We ran rev-vdW-DF2//r2SCAN+rVV10 on dicarbonyl(cyclopentadienyl)(ethyl)ruthenium adsorbed on a full inhibitor layer of bis(dimethylamino)dimethylsilane (bound by SiMe2(NMe2)2 + H* → SiC4H12N* + C2H7N; 2.1 per nm²) on OH-terminated amorphous SiO₂ (4.1 OH nm⁻²) (1.45 nm² cell) (remark: not checked against measurements; one patch of a glass that a learned potential made; the slab has a lower form) and found that its molecular adsorption energy (negative if bound) is -0.72 eV. When HfCl4 adsorbed on a full inhibitor layer of benzoic acid (bound by PhCOOH → C7H5O2* + ½ H2; 2.0 per nm²) on clean W(110) (1.48 nm² cell) is calculated with optB88-vdW//r2SCAN+rVV10 (remark: not checked against measurements; the inhibitors move aside, over an unknown barrier), the molecular adsorption energy (negative if bound) is -0.92 eV. When bis(ethylcyclopentadienyl)ruthenium adsorbed on a full inhibitor layer of phenylphosphonic acid (bound by PhPO3H2 → PC6H6O3* + ½ H2; 4.5 per nm²) on clean (100) surface of TiN (1.78 nm² cell) is calculated with r2SCAN+rVV10 (remark: not checked against measurements; its electronic state is in doubt), the molecular adsorption energy (negative if bound) is -0.74 eV. When tetrakis(dimethylamido)hafnium adsorbed on a full inhibitor layer of CF3C2H4SH (bound by CF3C2H4SH + OH* → C3H4SF3* + H2O; 3.3 per nm²) on amorphous HfO2 with 6.7 OH per nm² (1.19 nm² cell) is calculated with ωB97M-V//r2SCAN+rVV10 (remark: not checked against measurements; one patch of a glass that a learned potential made), the molecular adsorption energy (negative if bound) is -0.89 eV. We ran r2SCAN+rVV10 on H2 adsorbed on a full inhibitor layer of butylphosphonic acid (bound by BuPO3H2 + H* → PC4H10O3* + H2; 5.1 per nm²) on Si(100)-(2×1):H with one H per dimer atom (1.18 nm² cell) (remark: this method missed its lab check on layers' densities and losses) and found that its molecular adsorption energy (negative if bound) is -0.04 eV. We ran rev-vdW-DF2//r2SCAN+rVV10 on MoCl5 adsorbed on a full inhibitor layer of octylphosphonic acid (bound by OctPO3H2 → OctPO3H2*; 4.5 per nm²) on OH-terminated amorphous Al₂O₃ (7.2 OH nm⁻²) (1.11 nm² cell) (remark: not checked against measurements; one patch of a glass that a learned potential made; the reference layer relaxed to a lower form; the slab has a lower form) and found that its molecular adsorption energy (negative if bound) is -0.48 eV. We ran RPBE//r2SCAN+rVV10 on bis(cyclopentadienyl)dimethylhafnium adsorbed on clean Co(0001) (0.84 nm² cell) (remark: not checked against measurements) and found that its molecular adsorption energy (negative if bound) is 0.52 eV. We ran optB88-vdW//r2SCAN+rVV10 on tricarbonyl(trimethylenemethane)ruthenium adsorbed on a full inhibitor layer of p-toluidine (bound by toluidine → C7H8N* + ½ H2; 4.0 per nm²), less one molecule per cell, on clean Cu(111) (1.48 nm² cell) (remark: not checked against measurements) and found that its molecular adsorption energy (negative if bound) is -0.79 eV. We ran rev-vdW-DF2//r2SCAN+rVV10 on tetrakis(dimethylamido)hafnium adsorbed on a full inhibitor layer of 3-hexyne (bound by hexyne + H* → C6H11*; 2.7 per nm²) on amorphous MoO3 with 4.1 OH per nm² (a model of molybdenum's native oxide) (1.46 nm² cell) (remark: not checked against measurements; one patch of a glass that a learned potential made) and found that its molecular adsorption energy (negative if bound) is -0.54 eV. We ran rev-vdW-DF2//r2SCAN+rVV10 on tricarbonyl(trimethylenemethane)ruthenium adsorbed on a full inhibitor layer of diethyl sulfide (bound by Et2S → C2H5S* + C2H5*; 2.5 per nm²), less one molecule per cell, on clean Ru(0001) (1.57 nm² cell) (remark: not checked against measurements; the inhibitors move aside, over an unknown barrier) and found that its molecular adsorption energy (negative if bound) is -3.17 eV. When tetrakis(ethylmethylamido)hafnium adsorbed on bare Pnma-NiSi(010) (b < a, c) (2.26 nm² cell) is calculated with rev-vdW-DF2//r2SCAN+rVV10 (remark: not checked against measurements; the slab has a lower form), the molecular adsorption energy (negative if bound) is -2.54 eV. We ran rev-vdW-DF2//r2SCAN+rVV10 on tetrakis(ethylmethylamido)hafnium adsorbed on OH-passivated 4H-SiC(0001) (one Si–OH bond per topmost Si) (1.80 nm² cell) (remark: not checked against measurements; on the hexagonally stacked one of this polytype's two terraces) and found that its molecular adsorption energy (negative if bound) is -0.68 eV. We ran r2SCAN+rVV10 on tricarbonyl(trimethylenemethane)ruthenium adsorbed on Ge(100)-(2×1):H with one H per dimer atom (1.28 nm² cell) (remark: not checked against measurements) and found that its molecular adsorption energy (negative if bound) is -0.44 eV. When tetrakis(dimethylamido)hafnium adsorbed on a full inhibitor layer of (dimethylamino)trimethylsilane (bound by SiMe3(NMe2) → SiC5H14N* + ½ H2; 2.0 per nm²), less one molecule per cell, on clean Rh(111) (0.99 nm² cell) is calculated with r2SCAN+rVV10 (remark: not checked against measurements; r2SCAN+rVV10's magnetism here may be an artefact), the molecular adsorption energy (negative if bound) is -1.27 eV. We ran optB88-vdW//r2SCAN+rVV10 on MoO2Cl2 adsorbed on a full inhibitor layer of (dimethylamino)dimethyl(octyl)silane (bound by SiMe2(nOct)(NMe2) → SiC12H28N* + ½ H2; 2.6 per nm²), less one molecule per cell, on clean Mo(110) (1.54 nm² cell) (remark: not checked against measurements; it binds more strongly between the inhibitors; the adsorbed precursor is ionized, so this holds only at about one per cell) and found that its molecular adsorption energy (negative if bound) is -1.36 eV. We ran r2SCAN+rVV10 on H2 adsorbed on a full inhibitor layer of butylphosphonic acid (bound by BuPO3H2 → PC4H10O3* + H*; 3.8 per nm²) on bare C54-TiSi2(001) (1.57 nm² cell) (remark: this method missed its lab check on layers' densities and losses; the slab has a lower form) and found that its molecular adsorption energy (negative if bound) is -0.03 eV.